- bare wurtzite ZnO(10-10) surface, F atom (in F5W; bonded to W, and to Zn of the surface) of the adsorbed product of the step WF6 → WF5* + F*, surface coverage 0.75 nm⁻²: r2SCAN on r2SCAN+rVV10 geometries (remark: the product may have lower forms; less sure, as electrons probably drifted into a level that the hole pulls down) Bader charge of F (with the core hole, counting its charge) 0.00 e, adsorbate's gain of Bader electrons with the core hole (which overstates the charge transfer) 0.25